spinel MgGa<sub>2</sub>O<sub>4</sub>, substitutional Bi on the Mg site, 1 of 4 replaced | DFT (r2SCAN) (remark: doubtful: it includes the strain energy of another functional's geometry) | substitution energy: 7.72 eV
ordered Ge<sub>0.75</sub>Si<sub>0.25</sub> (space group No. 156), substitutional Sn on the Ge site (site 5 of 9), 1 of 27 replaced | DFT-PBEsol | substitution energy: 0.26 eV
ordered SnSe<sub>0.5</sub>S<sub>1.5</sub> (space group No. 166), substitutional Te on the S site, 1 of 12 replaced | PBEsol+D3 (remark: doubtful: it includes the strain energy of another functional's geometry) | substitution energy: 0.94 eV
CdGa4As4Se (space group Cm), Ge substituting for Ga (site 2 of 4), 1 in 12 | DFT-PBE (remark: doubtful) | substitution energy: 0.89 eV